Within DFT (r2SCAN), a Ga atom (bonded to 5 O; 3.98 Å from the defect) at an O vacancy with two H 2.2 and 4.7 Å away (charge +2; as one H on metal and a hydroxyl; the missing O was bonded to 2 In, 1 Ga and 1 Zn; the metals nearest to the vacant site are Zn at 2.0 Å, Ga at 2.1 Å, In at 2.5 Å, In at 2.9 Å and Ga at 3.2 Å) in amorphous mixed oxide of indium, gallium and zinc in the atomic proportions 1:2:1 (remark: not checked against measurements; a learned potential made the glass; without the cell's charged background, about 0.2 eV higher per unit of positive charge; with the core hole its sign may differ) is found to have a Ga 1s BE shift (initial state only) vs. mean Ga BE of the defect-free film of 0.16 eV and an initial-state Ga 1s core-level shift (CLS) from the same atom's binding energy in the pristine structure of 0.15 eV. Within DFT (r2SCAN), a Ga atom (bonded to 4 O; 3.27 Å from the defect) at an O vacancy with one H 2.2 Å away (charge -1; as H on metal; the missing O was bonded to 1 Ga and 2 Zn; the metals nearest to the vacant site are Zn at 1.6 Å, Ga at 1.7 Å, Zn at 1.7 Å, Zn at 2.7 Å and Zn at 3.3 Å) in InGaZnO₄ with an amorphous structure (remark: not checked against measurements; a learned potential made the glass; it may ionize in a larger cell; metals trap two of the electrons, and in HSE06 such forms are almost never as stable as charge +1; without the cell's charged background, about 0.2 eV higher per unit of positive charge; with the core hole its sign may differ) is found to have a Ga 1s BE shift (initial state only) vs. mean Ga BE of the defect-free film of 0.36 eV and an initial-state Ga 1s core-level shift (CLS) from the same atom's binding energy in the pristine structure of 0.21 eV. A Ga atom (bonded to 5 O; 2.40 Å from the defect) at interstitial H (charge +1; as a hydroxyl; nearest metals Ga at 2.4 Å, Zn at 2.5 Å, Ga at 2.6 Å, Ga at 3.0 Å and Ga at 3.1 Å) in amorphous Ga-Zn-O with Ga:Zn = 2:1 was studied in DFT (r2SCAN) (remark: not checked against measurements; a learned potential made the glass; without the cell's charged background, about 0.2 eV higher per unit of positive charge; with the core hole its sign may differ), where its Ga 1s BE shift (initial state only) vs. mean Ga BE of the defect-free film equals 0.45 eV and its initial-state Ga 1s core-level shift (CLS) from the same atom's binding energy in the pristine structure equals 0.13 eV. A Ga atom (neighbours O at 1.89, 1.89, 1.91, 2.00 and 2.07 Å; nearest metal Ga at 3.08 Å; 2.56 Å from the defect) at interstitial H (charge +1; as a hydroxyl; nearest metals Ga at 2.3 Å, Ga at 2.5 Å, Ga at 2.6 Å, In at 2.8 Å and In at 2.9 Å) in amorphous In-Ga-O with In:Ga = 1:2 was studied in DFT (r2SCAN) (remark: not checked against measurements; a learned potential made the glass; without the cell's charged background, about 0.2 eV higher per unit of positive charge; with the core hole its sign may differ), where its Ga 1s BE shift (initial state only) vs. mean Ga BE of the defect-free film equals 0.20 eV and its initial-state Ga 1s core-level shift (CLS) from the same atom's binding energy in the pristine structure equals 0.51 eV. Within DFT (r2SCAN), a Ga atom (bonded to 4 O; 3.23 Å from the defect) at interstitial H (charge +1; as a hydroxyl; nearest metals Zn at 2.5 Å, Ga at 2.5 Å, Ga at 2.6 Å, Zn at 2.6 Å and Ga at 2.7 Å) in amorphous mixed oxide of indium, gallium and zinc in the atomic proportions 1:4:1 (remark: not checked against measurements; a learned potential made the glass; without the cell's charged background, about 0.2 eV higher per unit of positive charge; with the core hole its sign may differ) is found to have a Ga 1s BE shift (initial state only) vs. mean Ga BE of the defect-free film of -0.58 eV and an initial-state Ga 1s core-level shift (CLS) from the same atom's binding energy in the pristine structure of -0.08 eV. Within DFT (r2SCAN), a Ga atom (bonded to 5 O; 3.99 Å from the defect) at an O vacancy (charge 0; the missing O was bonded to 3 Ga; nearest metals Ga at 1.4 Å, Ga at 1.5 Å, Ga at 2.3 Å, Ga at 3.3 Å and Ga at 3.3 Å) in amorphous Ga2O3 (remark: not checked against measurements; a learned potential made the glass; with the core hole its sign may differ) is found to have a Ga 1s BE shift (initial state only) vs. mean Ga BE of the defect-free film of -0.04 eV and an initial-state Ga 1s core-level shift (CLS) from the same atom's binding energy in the pristine structure of -0.06 eV. A Ga atom (bonded to 4 O; 3.92 Å from the defect) at an O vacancy (charge +2; the missing O was bonded to 3 Ga; nearest metals Ga at 1.8 Å, Ga at 2.0 Å, Ga at 2.3 Å, Ga at 2.5 Å and Ga at 3.2 Å) in amorphous In-Ga oxide (In:Ga = 1:5) was studied in DFT (r2SCAN) (remark: not checked against measurements; a learned potential made the glass; includes a lasting rearrangement of the glass; without the cell's charged background, about 0.2 eV higher per unit of positive charge; with the core hole its sign may differ), where its Ga 1s BE shift (initial state only) vs. mean Ga BE of the defect-free film equals 0.26 eV and its initial-state Ga 1s core-level shift (CLS) from the same atom's binding energy in the pristine structure equals 0.06 eV.